The band of the Al-N stretch of NH2 bonded to Al and Mo (mixed with the rock of NH2 bonded to Al and Mo; wag of NH2 bonded to Al; one mode per cell) at the reacting site after the step N-H* + MoO2Cl2 → N-MoO2Cl* + HCl on AlN(10-10) slab with a single H adsorbed on every top-layer N and a single NH2 on every top-layer Al (computational cell 0.9 nm² in area) was studied in r2SCAN+rVV10 (remark: the product may have lower forms), where its ω_harm equals 651 cm^-1. Within r2SCAN+rVV10, the reaction O(g) → O(surface) on initially bare Ru(10-10), after adsorbing 13.1 O per nm² (0.92 nm² cell) (remark: this method missed its lab check; r2SCAN+rVV10's magnetism here may be an artefact) is found to have an average reaction energy from zero to this coverage of -5.27 eV.